Calculated properties

crystal & space group & case & theory & result \\
\hline
InGaSSe & - & sheet, -0.5% biaxial strain in its plane & r²SCAN & average nearest-neighbor distance 2.497 Å; vertical distance between the top and bottom atoms 5.013 Å; d$_{min}$(Ga–first shell) 2.399 Å; distance from Ga to its farthest first-shell neighbor 2.622 Å \\
Sb$_2$SSeI$_2$ & Pmn2$_1$ & -3% biaxial strain in the (001) plane, other dimensions held & PBE+D3(BJ) & average nearest-neighbor distance 2.769 Å; d$_{min}$(I–first shell) 3.119 Å; distance from I to its farthest first-shell neighbor 3.139 Å \\
Sb$_2$S$_2$Te & I4/mmm & on the lattice of In2S2Te & r²SCAN & average nearest-neighbor distance 2.807 Å; mean Sb-site bond distance (CN = 5) 2.714 Å \\
Sb$_2$OTe$_2$ & P4/nmm & on the lattice of Sb2OSe2 & PBE+D3(BJ) & average nearest-neighbor distance 2.566 Å; average Te-site bond length (first coordination sphere) 2.779 Å \\